N2O on hydroxylated β-Ga2O3(010) (5.8 terminal and 5.8 bridging OH per nm²), molecular adsorbate, areal density 0.73 nm⁻² by r2SCAN+rVV10 -> smallest interatomic distance between non-bonded adsorbate O and surface Ga atoms 2.71 Å, largest Δd(N-N) on adsorption -0.003 Å, largest change in nitrogen-oxygen bond length on adsorption 0.003 Å